DFT results

| crystal | space group | case | theory | remark | result |
|---|---|---|---|---|---|
| Fm-3m NaCl(100) on P63/mmc WS2(0001) | - | - | r2SCAN+rVV10 | - | work of separation 0.244 J/m²; shortest distance across 3.47 Å; interface dipole -0.0698 eV |
| P6/mmm MgB2(10-11)/Fm-3m SrS(100) junction | - | - | r2SCAN+rVV10 | - | shortest distance across 2.03 Å; interface dipole 1.46 eV |
| HfSe2 monolayer/RuO2(110) interface | - | - | r2SCAN+rVV10 | - | unrelaxed work of separation 0.341 J/m²; spacing 2.36 Å; work function of the contact 5.46 eV; change of vacuum level on adding the sheet 0.0371 eV |
| P4/nmm WO3(001)/Pm-3m SrMnO3(100) junction | - | - | r2SCAN+rVV10 | - | work of separation 0.631 J/m²; shortest distance across 1.93 Å; interface dipole 0.150 eV |
| phosphorene monolayer/TaC(100) interface | - | - | r2SCAN+rVV10 | - | unrelaxed work of separation 1.12 J/m²; spacing 2.87 Å; work function of the contact 3.66 eV; change of vacuum level on adding the sheet 0.552 eV |
| FeB-type YPt | Pnma | (001) surface | r2SCAN | - | surface energy 1.30 J/m2 |
| Fm-3m Pt(110) on Fm-3m Tl2PtCl6(110) | - | - | r2SCAN+rVV10 | - | shortest distance across 2.30 Å; interface dipole -0.358 eV |
| Fm-3m TiN(100) on Fm-3m MgO(100), fit 2 | - | - | r2SCAN+rVV10 with HSE06 band edges | this method failed a lab check: a barrier's change between two metals on one substrate | electron barrier 2.85 eV; hole barrier 3.85 eV |